Simulation summary

lithium ruthenium oxide (LiRuO$_3$) [R3c, No. 161] / HSE / formation energy: -1.30 eV atom⁻¹
europium iridium platinum silicide (Eu$_2$Ir$_3$PtSi$_4$) [P$\bar{4}$m2, No. 115] / GGA-PBE / formation energy: -0.96 eV atom⁻¹
Mg3 S2 Te1 [Cc, No. 9] / r2SCAN+rVV10 / formation energy: -1.41 eV atom⁻¹
lithium iron sulfide (LiFeS$_2$) [Pna2$_1$, No. 33] / GGA-PBE / formation energy: -0.76 eV atom⁻¹
calcium ytterbium tungsten oxide (CaYb$_2$WO$_6$) [P2$_1$/c, No. 14] / GGA-PBE / formation energy: -2.78 eV atom⁻¹
lanthanum yttrium oxide (La$_2$Y$_4$O$_9$) [C2/m, No. 12] / GGA-PBE / formation energy: -3.48 eV atom⁻¹
zinc aluminate spinel [Fd$\bar{3}$m, No. 227] / r²SCAN / formation energy: -2.90 eV atom⁻¹; vs measured: formation enthalpy -493.6 kcal/mol (gahnite, 298 K)
PbBiO2I [I4mm] / r2SCAN+rVV10 / formation energy: -1.25 eV atom⁻¹
C4 Ca4 Co1 Fe1 N4 [C2/m, No. 12] / r²SCAN / formation energy: -0.53 eV atom⁻¹
silver vanadium oxide (Ag$_6$V$_2$O$_7$) [R$\bar{3}$, No. 148] / r²SCAN / formation energy: -1.23 eV atom⁻¹
magnesium titanium boride (Mg$_2$TiB$_6$) [P6/mmm, No. 191] / GGA-PBE / formation energy: -0.41 eV atom⁻¹
Cl4 I2 K2 Re1 [I4/m, No. 87] / r2SCAN+rVV10 / formation energy: -1.34 eV atom⁻¹
C12 F6 Pb2 Sn1 [P1, No. 1] / r2SCAN+rVV10 / formation energy: -1.06 eV atom⁻¹
chromium niobium oxide (Cr$_2$Nb$_4$O$_{13}$) [C2/m, No. 12] / r2SCAN+U / formation energy: -2.75 eV atom⁻¹
iron hafnium telluride (FeHfTe) [P$\bar{3}$m1, No. 164] / r2SCAN+rVV10 / formation energy: -0.41 eV atom⁻¹
lithium cyanide (LiCN) [P4/nmm, No. 129] / rev-vdW-DF2 / formation energy: -0.18 eV atom⁻¹; vs measured: LiCN (Pnma): formation enthalpy -121 kJ/mol